DFT results

According to GGA-PBE, caesium cadmium nitrite (CsCd(NO2)3) in R3 has a net magnetization of 0.00 μB/atom.
At the r2SCAN+rVV10 level, orthorhombic indium(II) sulfide in Pnnm shows an E_f of -0.71 eV atom⁻¹. When it is measured, the formation enthalpy is -138.1 kJ/mol (298.15 K).
At the PBEsol+DMFT at 600 K level, Na2RuO4 in Fd-3m (double counting: following, kelvin: 600) shows a magnetic-ion contribution to the states at the poorer edge of that gap of 46 %.
At the r2SCAN meta-GGA level, Ta5Ge3 in I4/mcm shows an E_f of -0.40 eV atom⁻¹.